Calculated properties

adsorbate-free Ru(0001), surface Ru atom (bonded to 9 Ru, and to N of the adsorbate; level with the adsorbate-free surface's top heavy atom) beside intact adsorbed imidazole, θ = 0.99 nm⁻² | PBEsol ΔSCF on r²SCAN+rVV10 geometries (remark: its lab check passed, but had no case like this) | BE(Ru 3d5/2) relative to the Fermi edge with single-line experimental calibration: 279.87 eV | Ru 3d5/2 binding energy shift relative to the substrate peak: -0.13 eV